Simulation summary

Q: What does r2SCAN+rVV10 give for the band of the Si-O stretch of OH bonded to Si (the lower in wavenumber of 2 such; one mode per cell) at the reacting site before the step O-H* + O-SiCl3* → (O)2SiCl2* + HCl (earlier: SiCl4 binds at O-H and loses Cl as HCl) on a-SiO₂ (4.1 OH/nm²) (slab model with a cell area of 1.5 nm²) (remark: one small patch, and a learned potential made the glass)?
A: The mean length of the stretching bonds is 1.628 Å and the Cartesian force constant between the bond's two atoms (along the bond) is 26.2 eV/Å².

Q: What does GGA-PBEsol give for the band of the As-Si stretch of Si bonded to As and three C (one mode per cell) at the reacting site after the step SiMe3(NMe2) → SiMe3* + NMe2* on clean GaAs(110) (slab model with a cell area of 1.4 nm²) (remark: not checked against measurements; the product may have lower forms; rough, from few k-points)?
A: The infrared intensity (per cell, summed over both in-plane directions) is 13 km/mol.

Q: What does r2SCAN on HSE06 geometries give for Ir on Si's site in β-Si3N4 (P63/m) (charge -2, spin 1/2, about C1 symmetry) (remark: the ground state is unsure)?
A: The net spin on all the Ir atoms is 0.62 electrons, the net spin on all the N atoms is 0.30 electrons and the net spin on all the Si atoms is 0.09 electrons.

Q: What does r²SCAN give for a Zn atom (bonded to 4 O; 2.83 Å from the defect) at an O vacancy (charge +2; the missing O was bonded to 2 Ga and 1 Zn; nearest metals Ga at 1.6 Å, Ga at 2.4 Å, Zn at 2.8 Å, Ga at 3.4 Å and Ga at 3.6 Å) in amorphous Ga-Zn oxide (Ga:Zn = 5:1) (remark: such values missed their lab check; a learned potential made the glass)?
A: The quadrupole coupling C_Q of ⁶⁷Zn is 29.5 MHz and the field-gradient asymmetry η is 0.21.